Computed values

Compound & Symmetry & Functional & Result \\
\hline
ordered Cs0.5Rb0.5Te & Pmc2_1, orthorhombic & G0W0@r²SCAN (with r²SCAN's spin-orbit coupling added) & computed lowest direct energy gap at the G0W0 level including spin–orbit interaction 2.44 eV; computed difference between the direct and fundamental band gaps (G0W0+SOC) 0.09 eV \\
CuBe3AlO5 & R3m, rhombohedral & DFT (r2SCAN) & computed lowest direct bandgap 2.84 eV \\